Calculated properties

r²SCAN gives In2GaAlAs4 (space group R3m) a calculated density of 5.079 g cm⁻³, an average nearest-neighbour interatomic distance of 2.501 Å, a lattice parameter a of 4.163 Å, a c-axis lattice parameter of 40.90 Å and an As-site bond length averaged over the 4 nearest neighbours of 2.553 Å.
BEEF-vdW gives tetragonal intermetallic Hf5Co (space group P4/mmm) a DOS within ~0.2 eV of E_F of 1.114 states/eV per atom, a VRH shear modulus G of 52.54 GPa, a VRH-averaged elastic modulus E of 137.5 GPa, a c11 of 211.1 GPa, a c12 of 65.73 GPa and a c13 of 91.97 GPa.
GGA-PBEsol gives ZrPtGa (space group P63/mmc) a bulk modulus B of 166 GPa.
LDA gives orthorhombic rubidium lithium antimonide RbLi2Sb (space group Amm2) a formation energy from the elements of -0.6 eV per atom.